Computed values

We ran DFT (r2SCAN) on an In atom (neighbours O at 2.04, 2.07 and 2.20 Å; nearest metal Ga at 3.03 Å; 1.58 Å from the defect) with the most spin in its sphere at an O vacancy with one H 3.2 Å away (charge 0; as H on metal; the missing O was bonded to 1 In and 2 Ga; the metals nearest to the vacant site are In at 1.6 Å, Ga at 2.0 Å, Ga at 2.7 Å, Ga at 3.5 Å and In at 3.7 Å) in amorphous indium-gallium oxide (1:1 In:Ga) (remark: not checked against measurements; a learned potential made the glass; this method's Ga and In couplings were 30 to 70% too small in two measured radicals; the isotropic part lacks core polarization; this form is never the stable one in HSE06) and found that its isotropic hyperfine constant A_iso of ¹¹⁵In is 4876 MHz, its principal ¹¹⁵In hyperfine coupling constant of least magnitude is 4763 MHz, its ¹¹⁵In hyperfine interaction along the principal axis of second-strongest coupling is 4766 MHz and its ¹¹⁵In HFCC (largest-magnitude principal component) is 5099 MHz.
When interstitial H in zinc-blende GaSb (F-43m) (charge +1, C3v symmetry, atom: the defect's H, with 1 Sb and 1 Ga as neighbours) is calculated with DFT (r2SCAN), the highest single-atom vibrational wavenumber with all other atoms frozen is 1778 1/cm, the ν̃_E (intermediate-stiffness axis, all other atoms fixed) is 327 1/cm and the ν̃_E (softest axis, all other atoms fixed) is 325 1/cm.
When a •N≡Al3 center near the interface of Al2O3 on Al0.25Ga0.75N(0001) (1.1 Å into the Al0.25Ga0.75N from interface 2, the N face, (000-1), of Al0.25Ga0.75N against Al2O3, total charge 0, reaction: N-H + H′2 → N-H′ + HH′) is calculated with HISS + transition-state theory with a kT/h prefactor (remark: one path at one site in one model; not checked against measurements), the log10(kf/s⁻¹) with zero-point energy correction at 125 °C is -13.8, the log10(kf/s⁻¹) with zero-point energy correction at 400 °C is -2.7, the log10 k_−1 (k_−1 in s⁻¹, reverse step, ZPE-corrected) at 125 °C is -13.8 and the log10 k_−1 (k_−1 in s⁻¹, reverse step, ZPE-corrected) at 400 °C is -2.7.
When the ligand transfer F* + BCl3 → Cl* + BFCl2, which hands Cl to the added Zr atom (originally bonded to 6 F) on β-ZrF4(100) with one added ZrF4 unit (1.54 nm² cell) is calculated with transition-state theory on rev-vdW-DF2//r2SCAN+rVV10 (remark: r2SCAN+rVV10 missed its lab check on barriers), the log10(rate/s⁻¹) per free site, from the gas at 1 Torr and 150 °C is 2.2, the log10(rate/s⁻¹) per free site, from the gas at 1 Torr and 250 °C is 2.0 and the log10(rate/s⁻¹) per free site, from the gas at 1 Torr and 350 °C is 1.8.
When a lanthanum atom occupying a hafnium lattice site adjacent to a fluorine atom occupying an oxygen lattice site in baddeleyite-type HfO2 (ground-state configuration in each charge state) is calculated with DFT (r2SCAN) (remark: not checked against measurements), the V_rel (q = 0) is 14.3 Å3, the slope of the defect formation energy versus biaxial strain in the (001) plane (tensile positive) for charge state 0 is -273 meV/% and the dE_f/dε (uniaxial stress ∥ [100], tensile ε > 0, q = 0) is -95 meV/%.
When the reaction Rh(MeCp)* → Rh* + (MeCp)* on Rh(100) is calculated with harmonic transition-state theory on r2SCAN+rVV10//rev-vdW-DF2 (remark: the same calculation in rev-vdW-DF2 missed its lab check on barriers; a ligand is bound by another atom than usual; an adsorbate's ring lies on the surface, and has nearly left its metal), the log10 k_fwd (s⁻¹) at 200 °C is 10.6, the log10 k_fwd (s⁻¹) at 300 °C is 11.0 and the log10 k_fwd (s⁻¹) at 400 °C is 11.3.
We ran r2SCAN+rVV10 on a loss peak (mostly the scissor of NH2 bonded to Si) in the infrared difference spectrum (after less before, reacting groups only, field normal to the surface, 20 cm-1 line width) of the step N-H* + Ru(EtCp)(dmpd) → N-Ru(EtCp)* + Hdmpd (dmpd = 2,4-dimethylpentadienyl) on β-Si3N4(0001) with 6.0 NH2 and 6.0 NH per nm² (1.5 nm² cell) (remark: such values missed their lab check in r2SCAN+rVV10; the product may have lower forms) and found that its harmonic normal-mode frequency is 1533 1/cm.
When a 2-atom Pd cluster on monolayer MoTe2 (lowest form found, unreacted with the surface) is calculated with HSE06+D3(BJ)//r2SCAN+rVV10 (remark: the same calculation in r2SCAN+rVV10 missed its lab check), the binding energy per atom relative to isolated adatoms (positive = bound) is -0.14 eV, the energy required to detach a single atom from the cluster onto the bare surface as an isolated adatom is -0.28 eV and the E_bind per atom, free-atom reference (positive = stable) is 2.50 eV.
When the band of the Ru-C stretch of C bonded to O and Ru (2 modes per cell) at the reacting site after the step W(CO)5* → W(CO)4* + CO* (earlier: W(CO)6 dissociates at its bond to CO) on clean Ru(0001) (simulation cell of 1.0 nm²) is calculated with DFT-PBEsol (remark: such values missed their lab check in r2SCAN+rVV10; the product may have lower forms), the intensity-weighted harmonic frequency ΣI_iω_i/ΣI_i is 485 1/cm.
We ran hybrid DFT (HSE06) on a magnesium atom occupying a gallium lattice site adjacent to an iron atom occupying a gallium lattice site in monoclinic Ga2O3 (charge -1, spin 5/2, on the Ga site with 6 O at a mean 2.00 Å and the Ga site with 6 O at a mean 2.00 Å, about C1 symmetry, nucleus: Ga with 4 O at 1.81 to 1.87 Å, 3.26 Å from the atom with the most spin) (remark: the isotropic part lacks core polarization) and found that its ⁶⁹Ga A-tensor eigenvalue of least magnitude is 8.40 MHz, its intermediate-magnitude principal value of the ⁶⁹Ga hyperfine tensor is 9.05 MHz and its gallium-69 hyperfine parameter along the principal axis of strongest coupling is 11.8 MHz.
When the 8-formula-unit perovskite BaZrO3 cell containing 1 Al in place of Zr and 1 H on interstitial sites (lowest-energy configuration found, zero stress, space group P1, pseudocubic axes with a ≤ b ≤ c) is calculated with DFT (LDA) (remark: not checked against measurements; functionals disagree on whether it's polar; includes local shifts around the defects), the average a-axis polar displacement of zirconium atoms is 0.010 Å, the avg. Zr polar shift ∥ b is 0.001 Å and the average c-axis polar displacement of zirconium atoms is 0.032 Å.
We ran hybrid DFT (HSE06) on hydrogen in an interstitial position adjacent to a gallium atom occupying a magnesium lattice site in periclase (MgO) (charge -1, spin 1/2, about C3v symmetry, nucleus: Mg with 6 O at 1.94 to 2.13 Å, 4.21 Å from the atom with the most spin, mean of 3 alike) (remark: this charge is never the stable one; the isotropic part lacks core polarization) and found that its isotropic hyperfine constant a(²⁵Mg) is -2.75 MHz and its anisotropic ²⁵Mg hyperfine coupling constant b (A∥ = a + 2b) is -0.15 MHz.
We ran r2SCAN+rVV10 on Pca2₁ HfO2 with 6.25% Gd on cation sites, compensated by vacancies on 1.56% of O sites ((111) film, +1% biaxial strain, Hf30Gd2O63 SQS cell, homogeneous polarization switching via Pbcm with O crossing the cation planes) (remark: not checked against measurements) and found that its switching barrier Eb is 165.6 meV per formula unit, its relative energy of the reversed state (initial state = 0, dopants not redistributed) is 1.1 meV per formula unit, its half the switched polarization along c is 68.2 μC/cm2 and its spontaneous polarisation normal to the film surface, Ps,⊥ is 39.2 μC/cm2.
We ran r2SCAN+rVV10 on the reaction Si-CH3 + H2S → Si-SH + CH4 of one molecule with one Si-CH3 bond in amorphous hydrogenated silicon carbide (a-SiC:H) containing 42 at.% hydrogen (Si40C44H60 model) (at one 1.85 Å bond chosen for a low-lying TS, where the attacked Si has 4 C neighbors and the leaving C has 3 H and 1 Si, at 105°, 111° and 116° to the bond) (remark: barely checked against measurements; the glass is a bond-switching model; probably about 0.2 eV too low, to judge by coupled cluster on molecules) and found that its energy of the activated complex relative to the free gas and the bare glass is 1.91 eV and its barrier height from the molecule's lowest-energy configuration adjacent to the bond is 1.83 eV.
When Si2H6* → SiH3SiH2* + H* on the Ni-terminated δ-Ni2Si(100) surface (b < a < c setting) with 5.7 Cl/nm² preadsorbed (A = 1.05 nm²) is calculated with harmonic transition-state theory on RPBE//rev-vdW-DF2 (remark: the layer rearranges into a higher form than its reference, and a lower one may exist; an adsorbate has partly split; the barrier may be too high, as the path starts above the reactants' lowest state; the saddle has no imaginary mode on a rigid slab), the log10 of the reverse rate coefficient in s⁻¹ per surface site at 300 °C, for unit coverages of the reacting species is 6.2.
When fluorine in an interstitial position in Nb (#229) (lowest-energy site, F coordinated by 6 Nb) is calculated with DFT (r2SCAN), the nearest F–Nb separation is 2.12 Å and the shortest distance from F to any Nb site of the undistorted host lattice is 1.66 Å.
We ran HISS on a silicon vacancy adjacent to a phosphorus atom occupying a germanium lattice site in zinc-blende GeSi (#216) (chemically ordered alloy, total spin moment of 2 μ_B in the -1 charge state and 1 μ_B in the -2 charge state) (remark: the spin is unsure; this method missed its lab check) and found that its trap level Et − Ev (-/2-) is 1.15 eV and its trap depth Ec − Et (-/2-) is 0.20 eV.
When a germanium atom occupying an aluminum lattice site adjacent to a gallium atom occupying an aluminum lattice site in alpha-Al2O3 (#167) (charge 0, spin 1/2, about C3 symmetry, nucleus: O with 3 Al at 1.83 to 1.96 Å and 1 Ge at 1.97 Å, 1.97 Å from the atom with the most spin, mean of 3 alike) is calculated with PBEsol on HSE06 geometries (remark: this charge is never the stable one), the isotropic ¹⁷O hyperfine constant A_iso is -120 MHz, the ¹⁷O anisotropic HFCC A_aniso (A∥ = A_iso + 2A_aniso) is -18.6 MHz, the eQV_zz/h at the ¹⁷O nucleus is 2.45 MHz and the site spin magnetisation (Voronoi-cell integration) is 0.117 electrons.
When the transfer of one chlorine atom from SiHCl3* to the surface, leaving SiHCl2*, on Co/Si-terminated CoSi(100) at an initial coverage of 20.5 Co* per nm² (A = 1.17 nm²) is calculated with RPBE//rev-vdW-DF2 (remark: not checked against measurements; it may split as it lands; an adsorbed state may be short-lived), the energy of reaction with all species adsorbed separately is -1.97 eV.
We ran DFT (r2SCAN) on an O atom (bonded to 2 Ga and 1 Zn; 3.69 Å from the defect) at interstitial H (charge -1; as H on metal; nearest metals Zn at 1.6 Å, Ga at 1.8 Å, Zn at 2.4 Å, Ga at 3.0 Å and Zn at 3.1 Å) in amorphous gallium-zinc oxide (1:1 Ga:Zn) (remark: not checked against measurements; a learned potential made the glass; usually not the lowest form at this charge; without the cell's charged background, about 0.2 eV higher per unit of positive charge; with the core hole its sign may differ) and found that its initial-state O 1s core-level binding energy shift relative to the O average in the defect-free film is -0.18 eV and its initial-state chemical shift of the O 1s XPS binding energy from the same atom's defect-free value is -0.39 eV.
When a zirconium atom occupying a silicon lattice site adjacent to a zirconium atom occupying a silicon lattice site in alpha-quartz O2Si (#154) (charge -1, spin 1/2, about C1 symmetry, nucleus: O with 1 Si at 1.58 Å and 1 Zr at 1.97 Å, 3.69 Å from the atom with the most spin) is calculated with r2SCAN on HSE06 geometries (remark: a lower, rearranged state exists), the eQV_zz/h at the ¹⁷O nucleus is -2.71 MHz and the site spin magnetisation (Voronoi-cell integration) is 0.064 electrons.
We ran ωB97X-D3(BJ) on the transition state of the gas-phase protolysis Ni(CH2CHCH2)Cp + HBr → Ni(CH2CHCH2)Br + CpH (on the singlet potential energy surface) and found that its imaginary-mode wavenumber (magnitude) is 686 1/cm and its net Hirshfeld charge on the first reactant moiety is 0.40 e.
We ran rev-vdW-DF2//r2SCAN+rVV10 on the etch step (*Si)Ge(OH)3 + H(g) → *Si• + GeH(OH)3(g) (H• breaking the last Ge-Si back bond, from the Ge side) on (111) surface of silicon with every outermost atom terminated by a single hydrogen atom (in-plane cell area of 1.15 nm²) (remark: not checked against measurements) and found that its net energy change from isolated reactants to isolated products is -0.71 eV, its reaction energy from separated reactants to adsorbed products is -1.02 eV and its E_des of the gaseous product is 0.31 eV.
When an aluminum vacancy adjacent to a beryllium atom occupying an aluminum lattice site in w-AlN (charge -1, spin 3/2, about Cs symmetry, nucleus: Al with 4 N at 1.87 to 1.91 Å, 1.87 Å from the atom with the most spin, mean of 2 alike) is calculated with hybrid DFT (HSE06) (remark: a state with opposed spins is lower; the ground state is unsure; the isotropic part lacks core polarization), the isotropic component of the aluminum-27 hyperfine interaction is -10.3 MHz and the ²⁷Al anisotropic hyperfine constant b (A∥ = a + 2b) is 0.31 MHz.
We ran r2SCAN molecular dynamics on the N recoil in GaN (#186) (wurtzite, PKA bonded to 4 Ga, 192-atom supercell at 0 K, recoil direction [0.19 0.81 -1 0.17], 14° from the direction to a bonded neighbor, impact parameter 0.5 Å with the Ga atom 1.9 Å ahead, single trajectory at a PKA energy of 20.6 eV) and found that its ΔE_pot at 2.67 fs (relative to the pristine crystal) is 3.15 eV, its ΔE_pot at 4.02 fs (relative to the pristine crystal) is 8.56 eV, its ΔE_pot at 5.44 fs (relative to the pristine crystal) is 14.93 eV, its ΔE_pot at 8.08 fs (relative to the pristine crystal) is 10.57 eV, its ΔE_pot at 11.95 fs (relative to the pristine crystal) is 2.84 eV and its ΔE_pot at 17.55 fs (relative to the pristine crystal) is 6.94 eV.
When one adsorbed Ir atom at a B-type step (triangular microfacet) of Ir(111) with an alternating Ir–Co step edge is calculated with transition-state theory on PBEsol (remark: the same calculation in r2SCAN+rVV10 missed its lab check on barriers; the adatom is metastable, as it's lower once it enters or rearranges the surface; the added element's arrangement is assumed; the prefactor is assumed, and may be tenfold off), the per-path rate constant for interlayer exchange down the step at 25 °C is 1.1e+08 s⁻¹, the per-path rate constant for interlayer exchange down the step at 100 °C is 8.4e+08 s⁻¹, the per-path rate constant for interlayer exchange down the step at 250 °C is 8.4e+09 s⁻¹ and the per-path rate constant for interlayer exchange down the step at 400 °C is 3e+10 s⁻¹.
We ran optB86b-vdW on r2SCAN geometries on Li migration by the interstitial mechanism in W (Pm-3n) (remark: not checked against measurements) and found that its highest saddle-point energy along the Li diffusion path relative to bulk Li is 5.47 eV.
When an O atom (bonded to 3 In; 2.94 Å from the defect) at an O vacancy holding one H (charge +1; as H on metal; the missing O was bonded to 2 In and 2 Zn; nearest metals Zn at 1.9 Å, In at 2.1 Å, In at 2.2 Å, Zn at 2.3 Å and Zn at 3.0 Å) in amorphous indium-zinc oxide (1:1 In:Zn) is calculated with DFT (r2SCAN) (remark: such values missed their lab check; a learned potential made the glass), the ¹⁷O quadrupolar coupling constant C_Q is 2.37 MHz and the electric-field-gradient (EFG) asymmetry η is 0.24.
When a sulfur atom occupying an oxygen lattice site adjacent to a copper atom occupying a zinc lattice site in wurtzite OZn (#186) (charge +2, C1 symmetry, atom: the defect's S, with 1 O, 1 Cu and 2 Zn as neighbours) is calculated with DFT (r2SCAN), the highest single-atom vibrational wavenumber with all other atoms frozen is 425 1/cm, the ν̃_E (intermediate-stiffness axis, all other atoms fixed) is 363 1/cm and the ν̃_E (softest axis, all other atoms fixed) is 299 1/cm.
When a rhodium atom occupying a nitrogen lattice site in NTi (#225) is calculated with PBEsol on r2SCAN geometries (remark: not checked against measurements), the defect formation energy of dissolved Rh, chemical potentials set by bulk Rh and N2 is 7.01 eV.
We ran DD-r2SCAN on a fluorine atom occupying an oxygen lattice site in HfO4Si (#141) (N↑ − N↓ equivalent to 1 μB at q = 0 and 0 μB at q = -1) (remark: one charge is never the lowest (negative U); such barriers missed their lab check, and real ones can be far lower) and found that its classical thermal barrier for electron capture from the 1D configuration-coordinate model, starting charge state 0 is 0.13 eV, its electron capture barrier from Marcus theory (initial charge state 0) is 0.10 eV and its Eb (Marcus), hole capture, q = -1 is 1.70 eV.
When the aqueous conversion of [Cu(CN)2(H2O)]⁻ (T-shaped, singlet, ligand bound by 2 C) to [Cu(CN)2(H2O)2]⁻ (seesaw, singlet, ligand bound by 2 C) (balanced by liquid water; ligand, in any protonation state: cyanide) is calculated with ωB97M-V/SMD//B3LYP-D4 with no outer waters (remark: not checked against measurements), the ΔG⦵ at 25 °C is 12.3 kJ mol⁻¹.